Relaxed structures from a DFT study of HCOOH adsorbed on Ir(111) precovered with 1.9 (EtCp) per nm²

They can include metastable forms and reference structures, such as a clean host or a free molecule. Learned potentials proposed many of the starting structures, and made any amorphous part.

A slab (C22H29Ir150O2), relaxed in rev-vdW-DF2 with the first 100 atoms held:
203
Lattice="13.643 0 0 -6.8215 11.8152 0 0 0 30" pbc="T T F"
Ir 1.364 0.788 6
Ir 4.093 0.788 6
Ir 6.821 0.788 6
Ir 9.55 0.788 6
Ir 12.279 0.788 6
Ir 0 3.151 6
Ir 2.729 3.151 6
Ir 5.457 3.151 6
Ir 8.186 3.151 6
Ir 10.914 3.151 6
Ir -1.364 5.514 6
Ir 1.364 5.514 6
Ir 4.093 5.514 6
Ir 6.822 5.514 6
Ir 9.55 5.514 6
Ir -2.729 7.877 6
Ir 0 7.877 6
Ir 2.729 7.877 6
Ir 5.457 7.877 6
Ir 8.186 7.877 6
Ir -4.093 10.24 6
Ir -1.364 10.24 6
Ir 1.364 10.24 6
Ir 4.093 10.24 6
Ir 6.822 10.24 6
Ir 0 0 8.228
Ir 2.729 0 8.228
Ir 5.457 0 8.228
Ir 8.186 0 8.228
Ir 10.914 0 8.228
Ir -1.364 2.363 8.228
Ir 1.364 2.363 8.228
Ir 4.093 2.363 8.228
Ir 6.822 2.363 8.228
Ir 9.55 2.363 8.228
Ir -2.729 4.726 8.228
Ir 0 4.726 8.228
Ir 2.729 4.726 8.228
Ir 5.457 4.726 8.228
Ir 8.186 4.726 8.228
Ir -4.093 7.089 8.228
Ir -1.364 7.089 8.228
Ir 1.364 7.089 8.228
Ir 4.093 7.089 8.228
Ir 6.821 7.089 8.228
Ir -5.457 9.452 8.228
Ir -2.729 9.452 8.228
Ir 0 9.452 8.228
Ir 2.729 9.452 8.228
Ir 5.457 9.452 8.228
Ir 0 1.575 10.456
Ir 2.729 1.575 10.456
Ir 5.457 1.575 10.456
Ir 8.186 1.575 10.456
Ir 10.914 1.575 10.456
Ir -1.364 3.938 10.456
Ir 1.364 3.938 10.456
Ir 4.093 3.938 10.456
Ir 6.822 3.938 10.456
Ir 9.55 3.938 10.456
Ir -2.729 6.301 10.456
Ir 0 6.301 10.456
Ir 2.729 6.301 10.456
Ir 5.457 6.301 10.456
Ir 8.186 6.301 10.456
Ir -4.093 8.665 10.456
Ir -1.364 8.665 10.456
Ir 1.364 8.665 10.456
Ir 4.093 8.665 10.456
Ir 6.821 8.665 10.456
Ir -5.457 11.027 10.456
Ir -2.729 11.027 10.456
Ir 0 11.027 10.456
Ir 2.729 11.027 10.456
Ir 5.457 11.027 10.456
Ir 1.364 0.788 12.684
Ir 4.093 0.788 12.684
Ir 6.821 0.788 12.684
Ir 9.55 0.788 12.684
Ir 12.279 0.788 12.684
Ir 0 3.151 12.684
Ir 2.729 3.151 12.684
Ir 5.457 3.151 12.684
Ir 8.186 3.151 12.684
Ir 10.914 3.151 12.684
Ir -1.364 5.514 12.684
Ir 1.364 5.514 12.684
Ir 4.093 5.514 12.684
Ir 6.822 5.514 12.684
Ir 9.55 5.514 12.684
Ir -2.729 7.877 12.684
Ir 0 7.877 12.684
Ir 2.729 7.877 12.684
Ir 5.457 7.877 12.684
Ir 8.186 7.877 12.684
Ir -4.093 10.24 12.684
Ir -1.364 10.24 12.684
Ir 1.364 10.24 12.684
Ir 4.093 10.24 12.684
Ir 6.822 10.24 12.684
Ir 0.009 0.018 14.914
Ir 8.184 0.001 14.889
Ir 10.924 0.01 14.893
Ir -1.361 2.364 14.914
Ir 1.353 2.356 14.906
Ir 4.094 2.375 14.905
Ir 6.821 2.382 14.906
Ir 9.558 2.361 14.897
Ir -2.711 4.725 14.919
Ir -0.01 4.717 14.901
Ir 2.737 4.709 14.914
Ir 5.459 4.722 14.914
Ir 8.177 4.713 14.914
Ir -4.093 7.1 14.908
Ir -1.368 7.102 14.897
Ir 1.362 7.096 14.913
Ir 4.103 7.081 14.895
Ir 6.825 7.078 14.896
Ir -5.442 9.437 14.914
Ir -2.729 9.447 14.906
Ir -0.007 9.434 14.933
Ir 2.724 9.446 14.907
Ir 5.462 9.453 14.887
Ir -4.088 11.811 14.899
Ir -1.374 11.813 14.9
Ir 5.459 1.547 17.049
Ir 1.375 3.945 17.047
Ir -2.726 6.285 17.048
Ir 2.716 6.308 17.049
Ir 2.725 1.561 17.061
Ir 8.194 1.562 17.065
Ir 9.536 3.943 17.053
Ir 0.004 6.301 17.062
Ir 8.194 6.302 17.051
Ir 4.11 8.671 17.068
Ir 6.801 8.664 17.066
Ir -5.476 11.033 17.055
Ir 2.725 11.036 17.065
Ir 5.451 10.989 17.05
Ir -2.735 11.056 17.148
Ir 0.03 11.063 17.05
Ir 10.884 1.551 17.162
Ir 5.454 6.336 17.163
Ir 1.384 8.665 17.152
Ir 0.009 1.545 17.282
Ir 4.066 3.932 17.264
Ir 6.849 3.937 17.283
Ir -1.376 3.957 17.274
Ir -4.123 8.659 17.271
Ir -1.355 8.665 17.262
H 1.258 6.493 19.023
C 11.373 1.836 19.227
C 4.266 4.819 19.249
C 5.442 5.761 19.229
C -1.566 9.591 19.247
C -2.763 10.497 19.206
C 12.77 1.273 19.273
C 0.094 2.337 19.317
C 11.591 3.327 19.251
C 4.717 3.455 19.3
C 6.206 3.466 19.312
C -0.646 3.629 19.312
C 6.633 4.84 19.278
C -3.471 8.191 19.31
C -1.981 8.215 19.308
C -3.934 9.553 19.255
O 1.49 8.851 19.402
H 6.801 8.297 19.523
H 2.876 11.257 19.487
H -0.613 9.96 19.633
H 12.96 0.277 19.677
H 4.148 2.638 19.743
H 10.819 3.981 19.665
H 3.317 5.146 19.676
H 7.59 5.176 19.683
H -4.894 9.878 19.665
H 1.087 2.25 19.762
H 6.783 2.651 19.753
H -0.23 4.527 19.769
H -4.03 7.367 19.752
H -1.402 7.407 19.758
H 3.172 0.469 19.996
H 4.943 0.454 20.022
O 1.32 6.673 20.05
H 4.468 7.492 20.03
H 9.417 1.851 20.098
C -2.772 11.645 20.204
C 10.385 1.352 20.287
C 5.344 6.867 20.281
C 1.454 7.959 20.255
C 3.347 11.664 20.403
C 6.563 7.761 20.463
H 4.288 11.112 20.555
H 7.457 7.189 20.758
H 6.376 8.516 21.243
H 2.675 11.436 21.245
H 10.748 1.736 21.264
H 5.115 6.377 21.251
H 1.539 8.219 21.326
C -2.796 11.167 21.662
H -1.916 10.546 21.892
H -3.693 10.565 21.871
H 4.027 0.206 22.356

A slab (C22H29Ir150O2), relaxed in rev-vdW-DF2 with the first 100 atoms held:
203
Lattice="13.643 0 0 -6.8215 11.8152 0 0 0 30" pbc="T T F"
Ir 1.364 0.788 6
Ir 4.093 0.788 6
Ir 6.821 0.788 6
Ir 9.55 0.788 6
Ir 12.279 0.788 6
Ir 0 3.151 6
Ir 2.729 3.151 6
Ir 5.457 3.151 6
Ir 8.186 3.151 6
Ir 10.914 3.151 6
Ir -1.364 5.514 6
Ir 1.364 5.514 6
Ir 4.093 5.514 6
Ir 6.822 5.514 6
Ir 9.55 5.514 6
Ir -2.729 7.877 6
Ir 0 7.877 6
Ir 2.729 7.877 6
Ir 5.457 7.877 6
Ir 8.186 7.877 6
Ir -4.093 10.24 6
Ir -1.364 10.24 6
Ir 1.364 10.24 6
Ir 4.093 10.24 6
Ir 6.822 10.24 6
Ir 0 0 8.228
Ir 2.729 0 8.228
Ir 5.457 0 8.228
Ir 8.186 0 8.228
Ir 10.914 0 8.228
Ir -1.364 2.363 8.228
Ir 1.364 2.363 8.228
Ir 4.093 2.363 8.228
Ir 6.822 2.363 8.228
Ir 9.55 2.363 8.228
Ir -2.729 4.726 8.228
Ir 0 4.726 8.228
Ir 2.729 4.726 8.228
Ir 5.457 4.726 8.228
Ir 8.186 4.726 8.228
Ir -4.093 7.089 8.228
Ir -1.364 7.089 8.228
Ir 1.364 7.089 8.228
Ir 4.093 7.089 8.228
Ir 6.821 7.089 8.228
Ir -5.457 9.452 8.228
Ir -2.729 9.452 8.228
Ir 0 9.452 8.228
Ir 2.729 9.452 8.228
Ir 5.457 9.452 8.228
Ir 0 1.575 10.456
Ir 2.729 1.575 10.456
Ir 5.457 1.575 10.456
Ir 8.186 1.575 10.456
Ir 10.914 1.575 10.456
Ir -1.364 3.938 10.456
Ir 1.364 3.938 10.456
Ir 4.093 3.938 10.456
Ir 6.822 3.938 10.456
Ir 9.55 3.938 10.456
Ir -2.729 6.301 10.456
Ir 0 6.301 10.456
Ir 2.729 6.301 10.456
Ir 5.457 6.301 10.456
Ir 8.186 6.301 10.456
Ir -4.093 8.665 10.456
Ir -1.364 8.665 10.456
Ir 1.364 8.665 10.456
Ir 4.093 8.665 10.456
Ir 6.821 8.665 10.456
Ir -5.457 11.027 10.456
Ir -2.729 11.027 10.456
Ir 0 11.027 10.456
Ir 2.729 11.027 10.456
Ir 5.457 11.027 10.456
Ir 1.364 0.788 12.684
Ir 4.093 0.788 12.684
Ir 6.821 0.788 12.684
Ir 9.55 0.788 12.684
Ir 12.279 0.788 12.684
Ir 0 3.151 12.684
Ir 2.729 3.151 12.684
Ir 5.457 3.151 12.684
Ir 8.186 3.151 12.684
Ir 10.914 3.151 12.684
Ir -1.364 5.514 12.684
Ir 1.364 5.514 12.684
Ir 4.093 5.514 12.684
Ir 6.822 5.514 12.684
Ir 9.55 5.514 12.684
Ir -2.729 7.877 12.684
Ir 0 7.877 12.684
Ir 2.729 7.877 12.684
Ir 5.457 7.877 12.684
Ir 8.186 7.877 12.684
Ir -4.093 10.24 12.684
Ir -1.364 10.24 12.684
Ir 1.364 10.24 12.684
Ir 4.093 10.24 12.684
Ir 6.822 10.24 12.684
Ir 0.004 0 14.899
Ir 2.732 0.003 14.913
Ir 8.189 0.009 14.905
Ir 10.918 0.021 14.922
Ir 1.38 2.361 14.914
Ir 4.084 2.357 14.912
Ir 6.825 2.359 14.906
Ir 9.555 2.363 14.916
Ir 12.266 2.353 14.91
Ir 0.001 4.723 14.895
Ir 2.736 4.734 14.898
Ir 5.458 4.736 14.903
Ir 8.196 4.723 14.901
Ir 10.901 4.711 14.899
Ir -1.366 7.09 14.889
Ir 1.383 7.079 14.906
Ir 4.097 7.084 14.916
Ir 6.803 7.075 14.918
Ir 9.549 7.088 14.89
Ir 2.737 9.448 14.904
Ir 5.453 9.447 14.903
Ir -5.456 9.462 14.901
Ir -2.726 9.477 14.913
Ir 0.003 9.456 14.89
Ir -1.377 11.81 14.901
Ir 5.481 1.586 17.048
Ir 4.099 3.928 17.044
Ir 6.81 3.945 17.045
Ir -1.336 3.959 17.048
Ir -0.015 1.584 17.051
Ir 1.341 3.948 17.066
Ir -2.727 6.324 17.07
Ir -0.02 6.296 17.078
Ir 8.205 6.312 17.066
Ir -4.088 8.632 17.051
Ir -1.35 8.655 17.071
Ir 1.334 8.679 17.053
Ir 6.842 8.678 17.056
Ir 0.006 11.01 17.071
Ir 2.72 11.002 17.059
Ir 5.468 11.024 17.07
Ir 8.17 1.55 17.163
Ir 9.54 3.969 17.25
Ir 4.098 8.685 17.16
Ir -5.468 11.01 17.152
Ir 2.72 1.601 17.254
Ir 10.933 1.552 17.324
Ir 2.696 6.301 17.254
Ir 5.488 6.309 17.301
Ir -2.714 10.996 17.319
C 8.7 1.872 19.201
C 4.087 8.058 19.202
C -4.968 11.328 19.196
C 4.181 0.04 19.338
C 2.019 0.997 19.257
C 3.419 1.32 19.305
C 11.015 2.462 19.329
C 8.834 3.359 19.254
C 10.224 3.722 19.3
C 3.303 5.792 19.301
C 4.79 5.775 19.316
C 5.272 7.134 19.325
C 2.886 7.168 19.264
C 10.107 1.341 19.352
H -0.409 5.424 19.413
C -3.579 10.76 19.351
H -1.41 8.87 19.53
H 5.458 11.227 19.527
H 1.245 1.659 19.647
H 8.031 3.994 19.633
H -3.949 8.659 19.603
H 3.819 2.236 19.743
H 10.607 4.649 19.729
H 2.709 4.979 19.721
H 1.929 7.523 19.654
H 6.841 8.552 19.702
H 2.952 11.064 19.702
H 12.017 2.438 19.762
H 5.342 4.941 19.756
H -5.742 10.891 19.843
H -1.644 11.802 19.779
H 7.938 1.418 19.851
H 7.329 6.866 19.885
H 4.081 8.941 19.852
C 6.501 7.568 20.085
C -3.416 9.477 20.133
C 10.315 0.093 20.178
O -0.615 5.514 20.398
C -1.995 9.043 20.456
C 4.937 11.518 20.462
O 0.845 3.788 20.686
H 12.327 0.529 20.916
H -1.994 8.098 21.018
H -1.459 9.801 21.049
H 9.792 0.276 21.139
C 0.058 4.61 21.11
H -3.977 9.627 21.078
H 4.982 10.663 21.154
C 6.23 7.654 21.593
H 5.411 8.354 21.818
H 5.949 6.67 21.998
H 7.127 8 22.128
H -0.205 4.709 22.184

A slab (C22H29Ir150O2), relaxed in rev-vdW-DF2 with the first 100 atoms held:
203
Lattice="13.643 0 0 -6.8215 11.8152 0 0 0 30" pbc="T T F"
Ir 1.364 0.788 6
Ir 4.093 0.788 6
Ir 6.821 0.788 6
Ir 9.55 0.788 6
Ir 12.279 0.788 6
Ir 0 3.151 6
Ir 2.729 3.151 6
Ir 5.457 3.151 6
Ir 8.186 3.151 6
Ir 10.914 3.151 6
Ir -1.364 5.514 6
Ir 1.364 5.514 6
Ir 4.093 5.514 6
Ir 6.822 5.514 6
Ir 9.55 5.514 6
Ir -2.729 7.877 6
Ir 0 7.877 6
Ir 2.729 7.877 6
Ir 5.457 7.877 6
Ir 8.186 7.877 6
Ir -4.093 10.24 6
Ir -1.364 10.24 6
Ir 1.364 10.24 6
Ir 4.093 10.24 6
Ir 6.822 10.24 6
Ir 0 0 8.228
Ir 2.729 0 8.228
Ir 5.457 0 8.228
Ir 8.186 0 8.228
Ir 10.914 0 8.228
Ir -1.364 2.363 8.228
Ir 1.364 2.363 8.228
Ir 4.093 2.363 8.228
Ir 6.822 2.363 8.228
Ir 9.55 2.363 8.228
Ir -2.729 4.726 8.228
Ir 0 4.726 8.228
Ir 2.729 4.726 8.228
Ir 5.457 4.726 8.228
Ir 8.186 4.726 8.228
Ir -4.093 7.089 8.228
Ir -1.364 7.089 8.228
Ir 1.364 7.089 8.228
Ir 4.093 7.089 8.228
Ir 6.821 7.089 8.228
Ir -5.457 9.452 8.228
Ir -2.729 9.452 8.228
Ir 0 9.452 8.228
Ir 2.729 9.452 8.228
Ir 5.457 9.452 8.228
Ir 0 1.575 10.456
Ir 2.729 1.575 10.456
Ir 5.457 1.575 10.456
Ir 8.186 1.575 10.456
Ir 10.914 1.575 10.456
Ir -1.364 3.938 10.456
Ir 1.364 3.938 10.456
Ir 4.093 3.938 10.456
Ir 6.822 3.938 10.456
Ir 9.55 3.938 10.456
Ir -2.729 6.301 10.456
Ir 0 6.301 10.456
Ir 2.729 6.301 10.456
Ir 5.457 6.301 10.456
Ir 8.186 6.301 10.456
Ir -4.093 8.665 10.456
Ir -1.364 8.665 10.456
Ir 1.364 8.665 10.456
Ir 4.093 8.665 10.456
Ir 6.821 8.665 10.456
Ir -5.457 11.027 10.456
Ir -2.729 11.027 10.456
Ir 0 11.027 10.456
Ir 2.729 11.027 10.456
Ir 5.457 11.027 10.456
Ir 1.364 0.788 12.684
Ir 4.093 0.788 12.684
Ir 6.821 0.788 12.684
Ir 9.55 0.788 12.684
Ir 12.279 0.788 12.684
Ir 0 3.151 12.684
Ir 2.729 3.151 12.684
Ir 5.457 3.151 12.684
Ir 8.186 3.151 12.684
Ir 10.914 3.151 12.684
Ir -1.364 5.514 12.684
Ir 1.364 5.514 12.684
Ir 4.093 5.514 12.684
Ir 6.822 5.514 12.684
Ir 9.55 5.514 12.684
Ir -2.729 7.877 12.684
Ir 0 7.877 12.684
Ir 2.729 7.877 12.684
Ir 5.457 7.877 12.684
Ir 8.186 7.877 12.684
Ir -4.093 10.24 12.684
Ir -1.364 10.24 12.684
Ir 1.364 10.24 12.684
Ir 4.093 10.24 12.684
Ir 6.822 10.24 12.684
Ir 0.002 0.013 14.903
Ir 5.461 0.002 14.91
Ir 10.917 0.013 14.901
Ir 9.563 2.345 14.923
Ir -1.363 2.358 14.913
Ir 1.354 2.351 14.914
Ir 4.119 2.354 14.919
Ir 6.811 2.358 14.906
Ir -2.724 4.721 14.894
Ir -0.004 4.716 14.893
Ir 2.73 4.72 14.885
Ir 5.466 4.73 14.892
Ir 8.191 4.737 14.91
Ir -1.367 7.091 14.887
Ir 1.367 7.097 14.914
Ir 4.105 7.089 14.891
Ir 6.827 7.089 14.913
Ir 9.534 7.08 14.91
Ir 8.177 9.444 14.905
Ir -2.73 9.46 14.904
Ir 0.013 9.461 14.931
Ir 2.722 9.453 14.906
Ir 5.482 9.451 14.92
Ir -4.086 11.814 14.898
Ir 1.352 11.812 14.898
Ir 8.193 1.581 17.048
Ir 9.542 3.95 17.045
Ir 1.394 3.96 17.048
Ir 4.079 8.674 17.041
Ir 5.451 11.017 17.047
Ir 2.717 1.584 17.051
Ir 6.82 3.926 17.05
Ir 4.088 3.956 17.067
Ir -2.704 6.299 17.066
Ir -0.011 6.296 17.079
Ir 2.739 6.28 17.071
Ir 5.429 6.301 17.149
Ir -1.377 8.617 17.052
Ir -4.069 8.678 17.052
Ir -5.447 11.032 17.061
Ir -2.758 11.029 17.148
Ir 2.731 11.024 17.055
Ir -1.369 3.964 17.151
Ir 1.377 8.648 17.154
Ir 0.006 11.018 17.243
Ir 0.03 1.577 17.268
Ir 5.441 1.607 17.328
Ir 10.886 1.577 17.309
Ir 8.204 6.278 17.265
Ir 6.809 8.692 17.305
H 1.537 6.384 19.077
C -1.359 3.369 19.197
C 5.949 6.592 19.195
C -0.896 10.7 19.241
C -2.249 11.323 19.192
C -0.558 1.11 19.31
C 11.596 1.079 19.325
C 6.233 1.222 19.342
C 11.107 2.437 19.325
C -0.153 2.49 19.264
C 7.311 5.98 19.262
C 8.31 7.015 19.306
C 6.177 8.078 19.321
C 7.599 8.323 19.322
C 0.111 11.723 19.303
C 4.809 0.99 19.35
O 1.479 8.784 19.418
H 4.267 3.817 19.508
H 2.822 1.734 19.631
H 7.462 4.97 19.65
H 4.191 8.852 19.622
H -0.751 9.682 19.602
H 0.039 0.309 19.749
H 0.797 2.861 19.653
H 9.514 3.828 19.684
H 9.305 6.899 19.74
H 1.103 11.578 19.735
H 11.046 0.249 19.776
H 6.701 2.101 19.789
H -1.358 4.265 19.831
H 5.172 6.15 19.832
H 8.052 9.21 19.771
H -3.023 10.881 19.835
H 9.074 2.133 19.927
H 5.486 9.997 19.962
C 3.803 1.788 20.148
C 9.881 2.865 20.092
O 1.566 6.602 20.091
C 5.197 8.939 20.078
C 1.544 7.894 20.274
C 4.154 3.238 20.447
H 5.097 3.322 21.01
H 3.358 3.72 21.035
H 3.666 1.24 21.102
H 1.595 8.171 21.343
C 10.172 3.009 21.592
C 5.135 8.565 21.566
H 4.791 7.529 21.707
H 10.953 3.76 21.78
H 10.514 2.053 22.019
H 6.125 8.657 22.038
H 9.267 3.32 22.134
H 4.441 9.229 22.102
